Calculated properties

Q: What does the RPA on the volume (on r2SCAN's orbitals) give for tetragonal Th₂Pt₄P₃ [I-4m2, No. 119]?
A: The equilibrium volume V_0 within the random phase approximation (RPA) is 18.43 Å^3/atom.